Ag5Sc2F12 (C2/m) / DFT (r2SCAN) / maximum spin moment within an atomic sphere 0.54 μ_B
Ca3AuAl3Sn2 (P-62m) / DFT (r2SCAN) / ε′(633 nm) 4.0 / imaginary part of the dielectric function at 633 nm 31